First-principles data

Crystal; Space group; Case; Theory; Remark; Energy of H2S's fragments side by side in r2SCAN [eV]
Mn3Pd7; C2/m; (510) surface; r2SCAN meta-GGA; on (510), S next to Mn and Pd, H to Pd; -1.76
TbPdSn; Pnma; (101) surface; r2SCAN meta-GGA; on (101), S next to Tb, H to Pd and Tb; -1.71
Mg2Ni3Si; R-3m; (01-12) surface; r2SCAN meta-GGA; on (01−12), next to Ni; -3.12
Pd2Pt5Zn; I4/mmm; (114) surface; r2SCAN meta-GGA; on (114), S next to Pd and Pt, H to Pt; -1.78